Computed values

[DFT (PBE)] ordered Cd0.25Hg0.75Se [P-43m]: mixing enthalpy with respect to F-43m HgSe and F-43m CdSe = 2.906 meV/atom